r²SCAN run on Ga2AlSbAs2 [P3m1, trigonal] finished: V/N = 24.8 A^3/atom